First-principles data

[LAK on r²SCAN geometries] amorphous InGaZnO4 of low density (5.24 g/cm³), O atom (bonded to 2 In and 2 Zn; 3.02 Å from the defect) at an O vacancy (charge +2; the missing O was bonded to 1 Ga and 2 Zn; nearest metals Zn at 2.1 Å, Zn at 3.1 Å, Zn at 3.3 Å, Zn at 3.4 Å and In at 3.4 Å) (remark: such values missed their lab check; a learned potential made the glass; includes a lasting rearrangement of the glass; the sign means little, as η is near 1): quadrupole coupling C_Q of ¹⁷O = 2.38 MHz
[HSE06 on r²SCAN geometries] a-InGaZnO (In:Ga:Zn = 2:1:1), O atom (neighbours Ga at 1.82 Å (which has 4 O), Zn at 1.88 Å (4 O), Zn at 2.01 Å (4 O), Ga at 2.22 Å (5 O); 3.53 Å from the defect) at an O vacancy (charge +2; the missing O was bonded to 2 In and 2 Zn; nearest metals Zn at 1.8 Å, Zn at 2.1 Å, In at 2.3 Å, In at 2.7 Å and Ga at 3.3 Å) (remark: such values missed their lab check; a learned potential made the glass; includes a lasting rearrangement of the glass; the sign means little, as η is near 1): quadrupole coupling C_Q of ¹⁷O = -2.36 MHz, field-gradient asymmetry η = 0.98
[r²SCAN] a-InGaZnO (In:Ga:Zn = 1:3:2), O atom (bonded to 1 In, 2 Ga and 1 Zn; 2.80 Å from the defect) at interstitial H (charge +1; as a hydroxyl; nearest metals Zn at 2.4 Å, Zn at 2.5 Å, Ga at 2.6 Å, Zn at 2.7 Å and In at 2.7 Å) (remark: such values missed their lab check; a learned potential made the glass): quadrupole coupling C_Q of ¹⁷O = 2.55 MHz, field-gradient asymmetry η = 0.67
[r²SCAN] a-InGaZnO (In:Ga:Zn = 3:1:2), O atom (bonded to 1 In and 2 Ga; 2.45 Å from the defect) at interstitial H (charge -1; as H on metal; nearest metals Zn at 1.8 Å, In at 1.8 Å, Ga at 2.3 Å, Zn at 2.6 Å and In at 3.5 Å) (remark: such values missed their lab check; a learned potential made the glass; usually not the lowest form at this charge): quadrupole coupling C_Q of ¹⁷O = 5.34 MHz, field-gradient asymmetry η = 0.54
[HSE06 on r²SCAN geometries] a-InGaZnO (In:Ga:Zn = 4:2:3), O atom (bonded to 1 In and 2 Zn; to 1 In and 3 Zn without the defect; 2.92 Å from the defect) at an O vacancy holding one H (charge +1; as H on metal; the missing O was bonded to 3 In and 1 Zn; nearest metals In at 2.1 Å, In at 2.3 Å, Zn at 2.3 Å, In at 2.4 Å and Zn at 3.2 Å) (remark: such values missed their lab check; a learned potential made the glass): quadrupole coupling C_Q of ¹⁷O = 4.44 MHz
[r²SCAN] amorphous In-Zn mixed oxide with a molar In-to-Zn ratio of 1:3, O atom (bonded to 4 Zn; 2.85 Å from the defect) at an O vacancy (charge 0; the missing O was bonded to 1 In and 3 Zn; nearest metals In at 1.7 Å, Zn at 1.8 Å, Zn at 1.9 Å, Zn at 2.3 Å and Zn at 3.4 Å) (remark: such values missed their lab check; a learned potential made the glass): quadrupole coupling C_Q of ¹⁷O = 2.54 MHz, field-gradient asymmetry η = 0.53
[LAK on r²SCAN geometries] amorphous In-Ga-Zn oxide (In:Ga:Zn = 4:1:1), O atom (bonded to 2 In, 1 Ga and 1 Zn; 2.61 Å from the defect) at an O vacancy holding two H (charge 0; as two H on metals; the missing O was bonded to 2 In, 1 Ga and 1 Zn; nearest metals Ga at 2.0 Å, In at 2.4 Å, Zn at 2.4 Å, In at 2.5 Å and In at 3.2 Å) (remark: such values missed their lab check; a learned potential made the glass; the sign means little, as η is near 1): quadrupole coupling C_Q of ¹⁷O = -2.80 MHz
[HSE06 on r²SCAN geometries] amorphous In-Ga-Zn oxide (In:Ga:Zn = 10:1:1), O atom (bonded to 2 In and 1 Ga; 2.77 Å from the defect) at an O vacancy holding one H (charge +1; as H on metal; the missing O was bonded to 3 In; nearest metals In at 1.8 Å, In at 2.2 Å, In at 2.3 Å, In at 3.2 Å and In at 3.6 Å) (remark: such values missed their lab check; a learned potential made the glass): quadrupole coupling C_Q of ¹⁷O = 5.91 MHz
[HSE06 on r²SCAN geometries] a-InGaZnO (In:Ga:Zn = 2:2:1), O atom (bonded to 1 In, 1 Ga and 1 Zn at 1.84 to 2.09 Å), pristine, quenched model 5 (remark: such values missed their lab check; a learned potential made the glass): quadrupole coupling C_Q of ¹⁷O = 4.94 MHz
[r²SCAN] a-InGaZnO (In:Ga:Zn = 1:1:2), O atom (bonded to 2 In and 2 Ga at 1.85 to 2.23 Å), pristine, quenched model 6 (remark: such values missed their lab check; a learned potential made the glass): quadrupole coupling C_Q of ¹⁷O = -1.19 MHz, field-gradient asymmetry η = 0.88
[HSE06 on r²SCAN geometries] amorphous In-Ga mixed oxide with a molar In-to-Ga ratio of 3:1, O atom (bonded to 4 In at 2.12 to 2.39 Å), pristine, quenched model 2 (remark: such values missed their lab check; a learned potential made the glass): quadrupole coupling C_Q of ¹⁷O = 3.50 MHz
[r²SCAN] amorphous Ga-Zn oxide (Ga:Zn = 5:1), O atom (bonded to 2 Ga and 1 Zn; 3.75 Å from the defect) at interstitial H (charge +1; as a hydroxyl; nearest metals Ga at 2.4 Å, Zn at 2.4 Å, Ga at 2.6 Å, Ga at 3.1 Å and Ga at 3.2 Å) (remark: such values missed their lab check; a learned potential made the glass): quadrupole coupling C_Q of ¹⁷O = 5.38 MHz, field-gradient asymmetry η = 0.56
[r²SCAN with semicore states] a-InGaZnO (In:Ga:Zn = 1:2:1), O atom (bonded to 2 In and 1 Ga at 1.86 to 2.17 Å), pristine, quenched model 3 (remark: such values missed their lab check; a learned potential made the glass): quadrupole coupling C_Q of ¹⁷O = 3.76 MHz